DFT results

MACE-MPA-0 (machine-learned potential) run on tetragonal Ta4NbC4 (I4/m, #87), boron substitutional on carbon (B_C), 1/16 substitution finished: substitution energy = 0.28 eV
r²SCANh run on tetragonal Mg3Cd3Zn2S8 (P-4, #81) finished: computed largest energy gap near the Fermi level = 3.253 eV, computed electronic gap between occupied and empty levels = 3.253 eV
hybrid DFT (HSE06) run on tetragonal Cu2CdGeTe4 (I-42m, #121), platinum substitutional on copper (Pt_Cu), 1/8 substitution (remark: doubtful: it includes the strain energy of another functional's geometry) finished: substitution energy = 0.93 eV
DFT (r2SCAN) run on orthorhombic Hf3Ti2C2N3 (Imm2, #44), neutral carbon vacancy (V_C) (next to 2 Hf and 4 Ti), 50-atom supercell, referenced to the pure elements finished: E_form = 1.39 eV
GW (G0W0 from HSE06) run on Pt4Ag2Se5S (Cm) finished: computed energy gap = 0.40 eV
r²SCAN+D3(BJ) run on monoclinic ZrPt2Se4Te2 (Cm, #8), atomically thin sheet, layer count 1 finished: mean nearest-neighbour (NN) spacing = 2.585 Å, vertical height h between the lowest and highest atoms = 3.471 Å, a-axis lattice constant = 3.800 Å, unit cell dimension b = 19.02 Å
DFT (PBEsol) run on tetragonal Pb3SnS2Se2 (P4/mmm, #123) finished: GH = 29.97 GPa, Young's modulus (Voigt–Reuss–Hill average) = 76.50 GPa, second-order elastic constant C11 = 96.24 GPa, second-order elastic constant C12 = 63.00 GPa, second-order elastic constant C13 = 13.45 GPa, second-order elastic constant C33 = 140.6 GPa
HISS run on (001) monoclinic CaScCuSe3 surface (P21/m, #11), film 16.9 angstroms in thickness finished: computed minimum direct band gap = 1.712 eV
DSH run on orthorhombic InGaAs2 (C222, #21), neutral indium antisite on the arsenic site (In_As) (site 2 of 2), 24-atom host supercell finished: computed electronic gap between occupied and empty levels = 0.000 eV, total spin magnetic moment of the cell = 0.000 μB, maximum spin magnetic moment on a single atom = 0.000 μB
PBEsol+DMFT run on trigonal Zr3Rh2PdAl3 (P31m, #157), platinum substitutional on rhodium (Pt_Rh), 1/6 substitution finished: max. long-lived d moment (PM state) = 0.035 μB, max. instantaneous d moment = 1.225 μB
DFT (PBEsol) run on Sc4Pd2Ag (R-3m), (0001) surface, 22.2 Å film finished: electronic density of states near the Fermi level (within about 0.2 eV) = 0.969 states/eV per atom
BEEF-vdW run on monoclinic Sb2CrS6 (C2/m, #12) finished: electronic density of states near the Fermi level (within about 0.2 eV) = 0.350 states/eV per atom, spin polarisation of the electronic states near the Fermi level = -28.18 %, maximum spin magnetic moment on a single atom = 2.671 μB
LDA+U run on triclinic CrGe2F6 (P-1, #2), atomically thin sheet, layer count 1 finished: computed energy gap = 2.64 eV
hybrid DFT (HSE06) run on monoclinic Mg2Zn4S5Se (Cm, #8), neutral sulfur vacancy (V_S) (site 3 of 5), 36-atom host supercell finished: computed largest energy gap near the Fermi level = 3.065 eV, computed electronic gap between occupied and empty levels = 3.065 eV
hybrid DFT (HSE06) run on tetragonal Zr3GeO8 (I-42m, #121), palladium substitutional on zirconium (Pd_Zr) (4-fold site), 1/12 substitution finished: a-axis lattice constant = 4.988 Å, lattice constant c = 10.51 Å, average distance from the dopant site to its 4 nearest neighbors = 1.995 Å, ΔV/V (per-atom volumes) = -0.032 %
DFT (r2SCAN) run on orthorhombic Ba5InGa2 (Fmmm, #69), zinc substitutional on gallium (Zn_Ga), 1/8 substitution finished: substitution energy = 0.60 eV